At the EAM (force field) level, tetragonal NiAu₄Ag [P4/mmm, #123] shows a shear modulus (Hill average) of 33.40 GPa, a Young's modulus (Hill average) of 93.07 GPa, an elastic constant C11 of 204.1 GPa, an elastic constant C12 of 107.7 GPa, an elastic constant C13 of 133.7 GPa and an elastic constant C33 of 155.8 GPa.
According to SOGGA, monoclinic Sr₂ScZrO₆ [P2₁/c, #14] has a density of states within about 0.4 eV of the Fermi level of 0.877 states/eV per atom.
According to GGA-PBEsol, an As_Se center (next to 1 Hf and 2 Ti) in a sheet of Hf₂Ti₂VSe₁₀ (with 5% arsenic) (remark: doubtful: the cells may differ in a second way, such as a distortion that only some of them made, so their differences needn't come from the stated change) has a spin polarisation near the Fermi level of 12.00 %, a net spin moment of the cell of 0.784 μB and a largest spin moment on one atom of 0.676 μB.
At the PET-OMAD-S (machine-learned potential) level, orthorhombic ScZr₂Bi [Cmcm, #63] shows a bulk modulus of 77 GPa.
At the HSE level, a neutral Nb vacancy (next to 4 Ge, 2 Nb, 4 Si and 2 Ti) in Ti4Nb4Si5Ge3 [Pm] (32-atom cell, from the pure elements) (remark: doubtful: it includes the strain energy of another functional's geometry) shows a defect formation energy of 2.1 eV.
According to optB88-vdW, an Y_La center in hexagonal LaIr₂Al₃ [P6/mmm, #191] (on 1 of 6 sublattice sites) (remark: doubtful: it includes the strain energy of another functional's geometry) has a substitution energy of -0.3 eV.
According to TPSS, hexagonal Ti₆ZnTe₂ [P6̄2m, #189] has a density of states within about 0.4 eV of the Fermi level of 0.877 states/eV per atom.
At the mTASK level, La substituting for Sr in Sr2CoNbO6 [Fm-3m] (1 in 8) (remark: doubtful: the cells may be in different spin or electronic states, so their differences needn't come from the stated change) shows a net spin moment of the cell of 15 μB.